Computed values

monoclinic ordered LaPdAl$_{1.5}$Ga$_{0.5}$Ge (C2)
functional: vdW-DF-C09
remark: doubtful: it includes the strain energy of another functional's geometry
enthalpy of mixing ΔH$_{mix}$ from the Imm2 end members LaPdGa$_2$Ge and LaPdAl$_2$Ge: 9.019 meV/atom